{"compound": "Ru(0001)-(1×1)-H with H in all fcc hollows", "system": "F atom (bonded to 3 Ru of the surface; accepting an H bond from F) of reacted F2 (split into HF (with H from the slab, with no bond to the surface) and F (on Ru)), coverage 0.99 per nm²", "method": "r2SCAN+rVV10", "remark": "other products may be lower", "minimum adsorbate–substrate bond length d(F–Ru) [Å]": 2.27, "largest F(adsorbate)–Ru(surface) bond distance [Å]": 2.34, "H-to-acceptor distance in the hydrogen bond received from fluorine [Å]": 1.66, "vertical position with respect to the top non-H surface atom prior to adsorption [Å]": 1.7}